Compound & Space group & Case & Theory & Remark & Result \\
\hline
InP(100)-(2×2), ending in P dimers with one H each & - & etch step *In + *PH + HF(g) + H2O(g) → *In-F + *PH-H + H2O(g) (HF splitting its H-F bond over In and PH, with H2O as the proton's relay), 1.39 nm² cell & r2SCAN+rVV10 & - & bond length of the newly formed In–F bond in the product state 2.16 angstrom; bond length of the newly formed P–H bond in the product state 1.42 angstrom \\
interstitial Co in amorphous Si$_{3}$N$_{4}$ & - & q = +3 e, Fermi level in mid-gap, arithmetic mean over the global-minimum sites of the cells & HSE06 on r2SCAN geometries & not checked against measurements; a learned potential made the glass; charge or spin leaves the guest in some cells; the guest binds to a flaw of the glass in some cells; an electronic state is unsure & insertion energy relative to an isolated Co atom 0.53 eV \\
gas-phase dissociation TaMe2⁺ → TaMe + CH3⁺ & - & - & ωB97M-V//ωB97X-D3(BJ) & not checked against measurements & fragmentation energy at 0 K 6.13 eV \\
amorphous multicomponent oxide with In, Ga and Zn cations in a mole ratio of 1:3:6 & - & O atom (bonded to 3 Ga; 2.82 Å from the defect) at interstitial H (charge -1; as H on metal; nearest metals Ga at 1.6 Å, Ga at 2.3 Å, Zn at 2.6 Å, Zn at 3.1 Å and Zn at 3.3 Å) & DFT (r2SCAN) & such values missed their lab check; a learned potential made the glass; usually not the lowest form at this charge & C_Q(¹⁷O) 5.48 MHz; EFG asymmetry parameter η 0.49 \\
CH$_{2}$NH* on the N-terminated ε-TaN(10$\bar{1}$1) surface & - & - & detailed balance with unit sticking on r2SCAN+rVV10//rev-vdW-DF2 & the same calculation in rev-vdW-DF2 missed its lab check on binding energies & log10(k$_{des}$/s⁻¹) at 200 °C -20.4; log10(k$_{des}$/s⁻¹) at 300 °C -13.8; log10(k$_{des}$/s⁻¹) at 400 °C -9.1 \\
Ni at the Σ7 (21-30)[0001] symmetric tilt grain boundary in hcp Ru & - & substituting for Ru 2.0 Å from the boundary plane, one solute atom per 0.61 nm² & DFT (r2SCAN) & this method missed its lab check & ΔE$_{seg}$ (bulk Ru substitutional reference, negative = exothermic segregation) -0.37 eV \\
alpha-Ga2O3 & R-3c & interstitial Al & hybrid DFT (HSE06) & a further charge may be stable; a lower state may be missing; this method missed its lab check & highest stable charge state 3 e; minimum stable charge state 0.00 e \\
lone iron atom on a free-standing one-layer 1H-MoSe$_{2}$ membrane with one missing Se atom in the top face & - & - & rev-vdW-DF2 on r2SCAN+rVV10 geometries & not checked against measurements & through-layer migration barrier for an atom landing on the upper face, relative to its landing site 2.68 eV; crossing barrier from the lower face to the upper face, with the landed adatom as initial state 0.79 eV \\
an isolated pair of neutral B and Xe atoms & - & lowest electronic state found, spin-unrestricted & scalar-relativistic r2SCAN & - & ⟨S**2⟩ at r = 1 Å 3.76; ⟨S**2⟩ at r = 1.1 Å 3.76; ⟨S**2⟩ at r = 1.2 Å 3.76; ⟨S**2⟩ at r = 1.3 Å 3.76; ⟨S**2⟩ at r = 1.4 Å 3.76; ⟨S**2⟩ at r = 1.5 Å 3.76 \\
an isolated pair of neutral Nb and Sb atoms & - & lowest electronic state found, classical scattering by the repulsive part of the potential, by centre-of-mass energy & scalar-relativistic LDA & not checked against measurements & cross section for momentum transfer at an energy of 100 eV 5.38 Å²; cross section for momentum transfer at an energy of 300 eV 3.38 Å²; cross section for momentum transfer at an energy of 1000 eV 1.87 Å²; cross section for momentum transfer at an energy of 3000 eV 1.01 Å² \\
dissociation of adsorbed HCl into Cl* and H* on Rh(111) at a Cl precoverage of 7.0 nm⁻² & - & surface cell area 1.01 nm² & RPBE//rev-vdW-DF2 & not checked against measurements & ΔE$_{r}$ (each adsorbed species calculated separately) 0.24 eV \\
pseudomorphic Mo on Rh(100) & - & - & DFT (PBEsol) & the same calculation in r2SCAN+rVV10 missed its lab check on wetting & ΔE$_{f}$ (ML 1) per atom vs. unstrained bulk metal, negative for wetting 0.22 eV; film growth energy per atom for monolayer 2, referenced to the relaxed bulk metal 0.03 eV; film growth energy per atom for monolayer 3, referenced to the relaxed bulk metal 0.44 eV; excess surface energy of the monolayer-covered substrate over the bare substrate, bulk-metal reference 0.49 J/m^2; per-atom atomization energy of the first adsorbed monolayer, to free atoms and the bare substrate 6.90 eV; subsurface burial energy of the first monolayer, per atom (negative if burial is favored) -0.91 eV \\
polar orthorhombic (Pca21) HfO2 & - & (001) film at +3% biaxial strain, uniform polarization reversal through the tetragonal structure & r2SCAN+rVV10 & not checked against measurements; the tetragonal structure is no minimum here, so the path may pass by others & P$_{s}$ = ΔP/2 along the c axis 41.3 μC/cm² \\
CCH$_{2}$CH$_{2}$CCCH$_{2}$CHC* dissociation into CCH$_{2}$CH$_{2}$C* and CCH$_{2}$CHC* on O-precovered Ir(211) (3.7 O/nm²) & - & surface cell area 1.09 nm² & harmonic transition-state theory on RPBE//rev-vdW-DF2 & the layer rearranges into a higher form than its reference, and a lower one may exist & log₁₀ of the forward rate constant k$_{f}$ (s⁻¹) at 200 °C 2.2; log₁₀ of the forward rate constant k$_{f}$ (s⁻¹) at 300 °C 4.1; log₁₀ of the forward rate constant k$_{f}$ (s⁻¹) at 400 °C 5.4 \\
InGaZnO$_{4}$ & P2/m & (N$_{\mathrm{O}}$ + H$_{\mathrm{i}}$) complex, Ga and Zn ordered in rows, charge 0, Cs symmetry, local vibrational mode: the 3rd highest of 3, a bend or wag of H across its bond to N & HSE06 at r2SCAN's lattice & - & wave number within the harmonic approximation 924 cm⁻¹ \\
cubic BAs & F$\bar{4}$3m & (H$_{\mathrm{i}}$ + H$_{\mathrm{i}}$) complex, charge 0, C3v symmetry, atom: the defect's H nearest to As, with 1 As and 1 B as neighbours & DFT (r2SCAN) & the cell may be too small & As-H-B angle 180 deg \\
amorphous multicomponent oxide with In, Ga and Zn cations in a mole ratio of 1:1:2 & - & Ga atom (bonded to 4 O; 2.45 Å from the defect) at interstitial H (charge -1; as a hydroxyl; nearest metals Ga at 2.5 Å, Zn at 2.8 Å, In at 2.9 Å, Ga at 3.0 Å and Zn at 3.3 Å) & DFT (r2SCAN) & not checked against measurements; a learned potential made the glass; metals trap two of the electrons, and in HSE06 such forms are almost never as stable as charge +1; includes a lasting rearrangement of the glass; without the cell's charged background, about 0.2 eV higher per unit of positive charge; with the core hole its sign may differ & initial-state gallium 1s core-electron binding energy minus its mean value in the film without defects 0.06 eV; initial-state ΔBE(Ga 1s) vs. the same atom without the defect 0.24 eV \\
H$_{2}$S adsorbed on α-cristobalite SiO$_{2}$(101) with 4.9 Si-CH$_{3}$ per nm² & - & molecular adsorbate, areal density 0.61 nm⁻² & r2SCAN+rVV10 & - & net Bader charge of the adsorbate 0.00 e; vacuum level shift ΔE$_{vac}$ due to adsorption 0.20 eV \\
Mo & Im-3m & step along [010] on the (100) surface, unreconstructed, one layer high, from the vicinal (301) surface with terraces 4.7 Å wide & DFT (PBEsol) & the same calculation in r2SCAN+rVV10 missed its lab check; not converged with the slab's thickness or the k-mesh & step energy per repeat unit along the edge 77 meV; step energy per unit length 24.5 meV/Å \\
a-Al$_{2}$O$_{3}$ with an OH site density of 7.2 sites/nm² & - & Mo(C6H6)2 adsorbed on a full inhibitor layer of acetic acid (bound by AcOH + OH* → C2H3O2* + H2O; 5.4 per nm²), less one molecule per cell,, 1.11 nm² supercell & rev-vdW-DF2//r2SCAN+rVV10 & not checked against measurements; a structure isn't fully relaxed; one patch of a glass that a learned potential made; the reference layer relaxed to a lower form; the slab has a lower form & non-dissociative adsorption energy (negative if bound) -0.62 eV \\
gaseous MnI2 & - & name: manganese diiodide & ωB97M-V without VV10//ωB97X-D3(BJ) & not checked against measurements & static electronic polarizability (α$_{xx}$ + α$_{yy}$ + α$_{zz}$)/3 15.1 Å^3 \\
bare C54 TiSi$_{2}$(001) surface & - & tricarbonyl(2,3-dimethylbutadiene)ruthenium adsorbed, 1.57 nm² supercell & RPBE//r2SCAN+rVV10 & not checked against measurements; the slab has a lower form & non-dissociative adsorption energy (negative if bound) -0.58 eV \\
reaction IrCl3Br(g) + e⁻ → IrCl3⁻(g) + Br(g) & - & - & CCSD(T)//ωB97X-D3(BJ) & not checked against measurements; includes a large, rough spin-orbit shift; a ground state's spin is unsure & minimum energy thermochemically required for the reaction at 0 K -1.78 eV \\
amorphous In-Ga-Zn oxide (In:Ga:Zn = 1:2:1) & - & O atom (bonded to 1 In and 2 Ga; 3.94 Å from the defect) at an O vacancy holding two H (charge +2; as one H on metal and a hydroxyl; the missing O was bonded to 1 Ga and 3 Zn; nearest metals Zn at 1.8 Å, Zn at 1.9 Å, Zn at 2.1 Å, Ga at 2.4 Å and In at 3.4 Å) & HSE06 on r2SCAN geometries & such values missed their lab check; a learned potential made the glass & C_Q(¹⁷O) 6.63 MHz \\